DFT results

| Formula | Symmetry | measured | Theory | Result |
|---|---|---|---|---|
| BaCa6O(PO4)4 | R-3m, no. 166 | - | DFT-r2SCAN | gap slope with pressure 43.8 meV/GPa; calculated gap slope with log volume -4.34 eV; calculated least direct gap slope with log volume -4.31 eV; hydrostatic bulk modulus 99.1 GPa |
| Mg2As2O5 | P-1 | - | DFT-r2SCAN | gap slope with pressure -53.1 meV/GPa; calculated gap slope with log volume 2.58 eV; calculated least direct gap slope with log volume 3.44 eV; hydrostatic bulk modulus 48.7 GPa |
| BaCaCr2O8 | P-3m1, no. 164 | - | DFT-r2SCAN | gap slope with pressure 4.9 meV/GPa; calculated gap slope with log volume -0.27 eV; calculated least direct gap slope with log volume -0.27 eV; hydrostatic bulk modulus 55.0 GPa |
| C10H8O6Pb | C2/c | - | r²SCAN+rVV10 | gap slope with pressure -84.0 meV/GPa; calculated gap slope with log volume 1.77 eV; calculated least direct gap slope with log volume 1.06 eV; hydrostatic bulk modulus 21.1 GPa |
| C17H23NO4 | P1, no. 1 | - | r²SCAN+rVV10 | gap slope with pressure -72.4 meV/GPa; calculated gap slope with log volume 1.05 eV; calculated least direct gap slope with log volume 1.08 eV; hydrostatic bulk modulus 14.5 GPa |
| C6H16CdN2O11 | C2/c, no. 15 | - | r²SCAN+rVV10 | gap slope with pressure -8.7 meV/GPa; calculated gap slope with log volume 0.16 eV; calculated least direct gap slope with log volume 0.14 eV; hydrostatic bulk modulus 18.9 GPa |
| Sr4PtO6 | R-3c, no. 167 | - | DFT-r2SCAN | gap slope with pressure 9.7 meV/GPa; calculated gap slope with log volume -1.02 eV; calculated least direct gap slope with log volume -1.02 eV; hydrostatic bulk modulus 105 GPa |
| AgCoPO4 | I-4 | - | r²SCAN+U | gap slope with pressure 6.1 meV/GPa; calculated gap slope with log volume -0.47 eV; calculated least direct gap slope with log volume 0.83 eV; log moment slope with log volume 0.03; hydrostatic bulk modulus 77.4 GPa |
| BiSeBr | Pnma | - | r²SCAN+rVV10 | gap slope with pressure -77.2 meV/GPa; calculated gap slope with log volume 1.61 eV; calculated least direct gap slope with log volume -0.14 eV; hydrostatic bulk modulus 20.8 GPa |
| K2SrBr4 | Pbam, no. 55 | - | r²SCAN+rVV10 | gap slope with pressure 79.4 meV/GPa; calculated gap slope with log volume -1.39 eV; calculated least direct gap slope with log volume -1.39 eV; hydrostatic bulk modulus 17.5 GPa |
| CaTi2O4 | Cmcm, no. 63 | - | r²SCAN+U | gap slope with pressure -18.8 meV/GPa; calculated gap slope with log volume 3.32 eV; calculated least direct gap slope with log volume 3.32 eV; log moment slope with log volume 0.50; hydrostatic bulk modulus 176 GPa |
| BaAg6Te4 | Cm | - | r²SCAN+rVV10 | gap slope with pressure -81.5 meV/GPa; calculated gap slope with log volume 3.27 eV; calculated least direct gap slope with log volume 3.27 eV; hydrostatic bulk modulus 40.1 GPa |
| TiV2O4 | Fd-3m, no. 227 | - | r²SCAN+U | gap slope with pressure -7.1 meV/GPa; calculated gap slope with log volume 1.28 eV; calculated least direct gap slope with log volume 1.09 eV; log moment slope with log volume 0.33; hydrostatic bulk modulus 181 GPa |
| C11H13N2O5PZn | P21, no. 4 | - | r²SCAN+rVV10 | gap slope with pressure -50.9 meV/GPa; calculated gap slope with log volume 0.93 eV; calculated least direct gap slope with log volume 0.94 eV; hydrostatic bulk modulus 18.4 GPa |
| double perovskite K2NaGaF6 | - | bulk modulus = 51.3 GPa | DFT-r2SCAN | gap slope with pressure 110 meV/GPa; calculated gap slope with log volume -5.79 eV; calculated least direct gap slope with log volume -5.79 eV; hydrostatic bulk modulus 52.6 GPa |
| TiVO4 | C2/m, no. 12 | - | r²SCAN+U | gap slope with pressure -14.4 meV/GPa; calculated gap slope with log volume 2.55 eV; calculated least direct gap slope with log volume 2.27 eV; log moment slope with log volume 0.50; hydrostatic bulk modulus 177 GPa |